We ran PET-OMat-S (machine-learned potential) on Hf2N2S (Immm, No. 71) (uniaxial [010] strain of -1.2%) and found that its strain energy per atom is 1.501 meV per atom and its longitudinal stress in uniaxial tension (+) or compression (−) is -2.445 GPa. We ran PET-OMat-S+D3(BJ) (machine-learned potential) on Ba3SrNb2O9 (P-3m1, No. 164) ((0001) plane strained biaxially by +2.4%, remaining dimensions unchanged) and found that its strain energy per atom is 13.69 meV per atom and its average in-plane stress (tensile positive) is 5.382 GPa. We ran GGA-PBEsol on CdZn4SeTe4 (R3m, No. 160) ((10-10) plane strained biaxially by +2.4%) and found that its strain energy per atom is 8.567 meV per atom and its average in-plane stress (tensile positive) is 2.002 GPa. We ran PET-OMat-S (machine-learned potential) on Ga5Al3Sb4As4 (Amm2, No. 38) (uniaxial [100] strain of +3%) and found that its strain energy per atom is 6.204 meV per atom and its longitudinal stress in uniaxial tension (+) or compression (−) is 2.408 GPa. When CaLaIn4 (Imm2) (-3% uniaxial strain along [100], other dimensions held) is calculated with PET-MAD-S 1.6 (machine-learned potential), the strain energy per atom is 8.452 meV per atom and the longitudinal stress in uniaxial tension (+) or compression (−) is -3.448 GPa. We ran GGA-PBEsol on hexagonal beta-CuCNS ((10-10) plane strained biaxially by -0.5%) and found that its strain energy per atom is 0.373 meV per atom and its average in-plane stress (tensile positive) is -0.719 GPa. We ran GGA-PBEsol on Mg3ZnO4 (Pm-3m) (-1% biaxial strain in the (001) plane) and found that its strain energy per atom is 2.077 meV per atom and its average in-plane stress (tensile positive) is -3.361 GPa. When CdHgSeTe (R3m) (+3% biaxial strain in the (0001) plane) is calculated with Stillinger-Weber (force field), the strain energy per atom is 14.09 meV per atom and the average in-plane stress (tensile positive) is 2.379 GPa.